DFT results

formula & space group & method & result \\
\hline
Br5 Cs1 Sr2 & Immm & r2SCAN + spin-orbit coupling & spin splitting of the valence band 0.00 meV; linear spin-splitting coefficient for holes 0.00 eV Å; spin splitting Δ_CB 0.00 meV; SOC-induced spin-splitting parameter α (conduction band) 0.00 eV Å \\
C22H14O & P-1 & r2SCAN + spin-orbit coupling & spin splitting of the valence band 0.00 meV; linear spin-splitting coefficient for holes 0.00 eV Å; spin splitting Δ_CB 0.00 meV; SOC-induced spin-splitting parameter α (conduction band) 0.00 eV Å \\
Ga1 Ir1 Mg1 Ti1 & F-43m & r2SCAN + spin-orbit coupling & spin splitting of the valence band 0.00 meV; linear spin-splitting coefficient for holes 0.06 eV Å; spin splitting Δ_CB 50 meV \\
As1 Cl1 Te1 & P3m1 & r2SCAN + spin-orbit coupling & spin splitting of the valence band 190 meV; spin splitting Δ_CB 10 meV; SOC-induced spin-splitting parameter α (conduction band) 0.40 eV Å \\
C2 F9 N2 Na2 O3 S2 Sb5 & P-1 & r2SCAN + spin-orbit coupling & spin splitting of the valence band 0.00 meV; linear spin-splitting coefficient for holes 0.00 eV Å; spin splitting Δ_CB 0.00 meV; SOC-induced spin-splitting parameter α (conduction band) 0.00 eV Å \\
Mo2 S6 W1 & P-6m2 & r2SCAN + spin-orbit coupling & spin splitting of the valence band 0.00 meV; spin splitting Δ_CB 3 meV \\
Br1 Cl5 Cs2 Si1 & I4mm & r2SCAN + spin-orbit coupling & spin splitting of the valence band 0.00 meV; spin splitting Δ_CB 0.00 meV \\
BaGaAlTe4 & P4/nbm & r2SCAN + spin-orbit coupling & spin splitting of the valence band 0.00 meV; linear spin-splitting coefficient for holes 0.00 eV Å; spin splitting Δ_CB 0.00 meV; SOC-induced spin-splitting parameter α (conduction band) 0.00 eV Å \\
Ac2 Ag1 Cs1 F8 & P2/m & r2SCAN + spin-orbit coupling & spin splitting of the valence band 0.00 meV; linear spin-splitting coefficient for holes 0.00 eV Å; spin splitting Δ_CB 0.00 meV; SOC-induced spin-splitting parameter α (conduction band) 0.00 eV Å \\
TlAuThTe3 & Cmcm & r2SCAN + spin-orbit coupling & spin splitting of the valence band 0.00 meV; linear spin-splitting coefficient for holes 0.00 eV Å; spin splitting Δ_CB 0.00 meV; SOC-induced spin-splitting parameter α (conduction band) 0.00 eV Å \\
Cs1 O6 Pa1 W1 & Imma & r2SCAN + spin-orbit coupling & spin splitting of the valence band 0.00 meV; linear spin-splitting coefficient for holes 0.00 eV Å; spin splitting Δ_CB 0.00 meV; SOC-induced spin-splitting parameter α (conduction band) 0.00 eV Å \\
At2 Br1 Ti1 & Amm2 & r2SCAN + spin-orbit coupling & spin splitting of the valence band 5 meV; spin splitting Δ_CB 3 meV \\